First-principles data

According to r²SCAN+rVV10, a free-standing (110) slab of nonpolar orthorhombic (Pbcn) Hf₀.₅Zr₀.₅O₂ with 4 cation layers (indexed using lattice parameters 5.0, 5.7 and 5.2 Å, alternating planes of hafnium and zirconium, uptake of 3 H₂O per 39 Å² cell on each face) (remark: not checked against measurements; it may have no barrier to the lower form; some molecules are loosely bound and turn easily; sensitive to the arrangement of H; only metastable) has a mean d(cation–H₂O) for H₂O bonded to 1 cation on the face with lower E_vac of 2.37 Å and an avg. Bader charge of 1-fold cation-coordinated H₂O on the slab face with lower E_vac of -0.01 e.
According to r²SCAN+rVV10, a free-standing (101) film of 8 cation layers cut from polar orthorhombic (Pca21) HfO2 (polar axis c, with 3 HF taken up on each face per 36 Å² cell) (remark: not checked against measurements; it may have no barrier to the lower form; only metastable) has a d_avg(H₂O–cation) for 1-coordinate H₂O at the negative polar surface of 2.25 Å and an average Bader charge qB of H₂O attached to 1 cation on the negatively polarised face of 0.06 e.